| formula | symmetry | system | method | remark | ΔEf [eV] |
|---|---|---|---|---|---|
| PSN (Pb2ScNbO6) | No. 38 | neutral lead vacancy defect, 30-atom cell, from the pure elements | r²SCAN+rVV10 | - | 4.74 |
| cubic zirconium(III) nitride | - | neutral interstitial carbon, 32-atom cell, Zr-rich | DFT-PBE | - | 4.11 |
| Sc3InAl2N6 | No. 99 | neutral antisite aluminum on the indium sublattice, 48-atom cell, from the pure elements | PET-OMat-S (machine-learned potential) | - | -3.13 |
| Ru2CoSn | No. 225 | neutral antisite ruthenium on the tin sublattice, 32-atom cell, from the pure elements | rSCAN | doubtful: it includes the strain energy of another functional's geometry | 1.68 |
| gamma-CuI | F-43m | neutral I vacancy, 32-atom cell, Cu-rich | PET-OMat-S (machine-learned potential) | - | 2.01 |
| InAl2N3 | No. 156 | neutral interstitial oxygen, 36-atom cell, from the pure elements | SevenNet-l3i5 (machine-learned potential) | - | 0.40 |
| InAl2Sb3 | No. 1 | neutral indium vacancy defect (site 2 of 2), 24-atom cell, from the pure elements | PBE+D3(BJ) | doubtful: it includes the strain energy of another functional's geometry | 2.29 |
| Sn3C2Ge | No. 119 | neutral carbon vacancy defect, 30-atom cell, from the pure elements | DFT (LDA) | - | -1.44 |
| SnSi7C8 | Pm | neutral Si vacancy (site 1 of 7), 32-atom cell, from the pure elements | DFT-r2SCAN | - | 7.41 |
| rock-salt LaSb | Fm-3m | neutral Sb interstitial, 32-atom cell, La-rich | PET-OMat-S (machine-learned potential) | - | 4.75 |
| strontium dibromide (SrBr2) | No. 62 | neutral strontium interstitial, 24-atom cell, Br-rich | MACE-MPA-0+D3(BJ) (machine-learned potential) | - | 8.41 |
| TaV4Mo | No. 216 | neutral antisite vanadium on the tantalum sublattice, 24-atom cell, from the pure elements | DFT-PBEsol | - | 0.73 |
| cubic SrTiO3 | Pm-3m | neutral Sr-on-Ti antisite, 35-atom cell, from the pure elements | PET-OMat-S (machine-learned potential) | - | 8.69 |
| Ti4CN3 | No. 47 | neutral antisite nitrogen on the carbon sublattice, 32-atom cell, from the pure elements | PET-OMAD-S (machine-learned potential) | - | -1.86 |
| yttrium(III) nitride (YN) | No. 194 | neutral nitrogen vacancy defect, 48-atom cell, N-rich | MACE-MPA-0+D3(BJ) (machine-learned potential) | - | 3.49 |
| BaSr3 | No. 225 | neutral antisite barium on the strontium sublattice (next to 4 Ba and 4 Sr), 32-atom cell, Ba-rich | r²SCAN+SOC | doubtful: it includes the strain energy of another functional's geometry | -0.01 |